Simulation summary

r²SCAN predicts that PdCoV6 [#200] has a magnetisation of 0.079 T and a spin polarisation at Fermi level of 24 %. r²SCAN predicts that AgPtCl2F4 [C2/m] has a magnetisation of 0.085 T and a spin polarisation at Fermi level of -63 %. r²SCAN predicts that InNi6As [#123] has a magnetisation of 0.038 T and a spin polarisation at Fermi level of -42 %. r2SCAN+U predicts that Ca2Mn2Si4O11(OH)4·2H2O [#5] has a magnetisation of 0.28 T.